Compound & Method & Remark & Result \\
\hline
AuMo/amorphous alumina stack & r2SCAN with HSE06 band edges & a learned potential made the glass; doubtful & p-SBH 3.91 eV \\
Re3Hf on amorphous ZrO2 & r2SCAN with HSE06 band edges & a learned potential made the glass; doubtful & p-SBH 4.04 eV \\
interface between amorphous titanium dioxide and 4H-SiC & r2SCAN with hybrid band edges & a learned potential made the glass & ΔE$_{v}$ (barrier for holes) 1.80 eV \\
AuPt/amorphous silica stack & r2SCAN with HSE06 band edges & a learned potential made the glass; doubtful & p-SBH 4.20 eV \\
interface between amorphous Ba$_{2}$La$_{2}$O$_{5}$ and 4H-SiC & r2SCAN with hybrid band edges & a learned potential made the glass & ΔE$_{v}$ (barrier for holes) 1.44 eV \\
MgRu on amorphous SiO2 & r2SCAN with HSE06 band edges & a learned potential made the glass; doubtful & p-SBH 5.97 eV \\
Fm-3m Pt(100) on Pm-3m CsPbCl3(100) & r2SCAN+rVV10 with HSE06 band edges & this method failed a lab check: a barrier's change between two metals on one substrate & p-SBH 0.115 eV \\
interface between amorphous LaN$_{0.39}$O$_{0.91}$ and gallium nitride & r2SCAN with hybrid band edges & a learned potential made the glass & ΔE$_{v}$ (barrier for holes) -0.686 eV \\
silver/amorphous hafnium oxide stack & r2SCAN with HSE06 band edges & a learned potential made the glass; doubtful & p-SBH 3.87 eV \\
orthorhombic titanium digermanide (010)/cubic lead sulfide (111) contact & r2SCAN+rVV10 with HSE06 band edges & this method failed a lab check: a barrier's change between two metals on one substrate & p-SBH 0.00733 eV \\
interface between amorphous barium oxide and gallium nitride & r2SCAN with hybrid band edges & a learned potential made the glass & ΔE$_{v}$ (barrier for holes) -0.112 eV \\
interface between amorphous AlTmO$_{3}$ and gallium nitride & r2SCAN with hybrid band edges & a learned potential made the glass; 4f levels left out & ΔE$_{v}$ (barrier for holes) 1.32 eV \\
SrTi on amorphous HfSiO4 & r2SCAN with HSE06 band edges & a learned potential made the glass; doubtful & p-SBH 5.20 eV \\
Au3Ba on amorphous Al2O3 & r2SCAN with HSE06 band edges & a learned potential made the glass; doubtful & p-SBH 4.91 eV \\
interface between amorphous La$_{0.6}$Al$_{0.4}$O$_{1.29}$N$_{0.14}$ and 4H-SiC & r2SCAN with hybrid band edges & a learned potential made the glass & ΔE$_{v}$ (barrier for holes) 1.19 eV \\
interface between amorphous Ta$_{0.6}$Al$_{0.4}$O$_{1.8}$N$_{0.2}$ and gallium nitride & r2SCAN with hybrid band edges & a learned potential made the glass & ΔE$_{v}$ (barrier for holes) 0.972 eV \\